Computed values

According to r2SCAN+rVV10, a surface Co atom (bonded to 9 Co, and to 2 N of the adsorbate; level with the adsorbate-free surface's top heavy atom) beside intact adsorbed N2O on clean Co(0001) (adsorbed at an areal density of 1.19/nm²) (remark: at best metastable, as a reacted form is lower) has a min. Co-Co bond distance of 2.39 Å, a longest Co–Co bond length of 2.64 Å, a shortest Co(surface)–N(adsorbate) bond length of 2.00 Å and a distance from Co to its farthest bonded N neighbour in the adsorbate of 2.09 Å.